DFT results

Within PBEsol on HSE06 geometries, the (Nᵢ–B_Ga) defect complex in α-GaN (charge +2, spin 1/2, about Cs symmetry, nucleus: Ga with 4 N at 1.91 to 2.00 Å, 2.78 Å from the atom with the most spin, mean of 4 alike) (remark: the isotropic part lacks core polarization) is found to have an isotropic hf interaction constant a of ⁶⁹Ga of 110 MHz and a Ga-69 dipolar hyperfine constant A_dip (A∥ = A_iso + 2A_dip) of 12.6 MHz.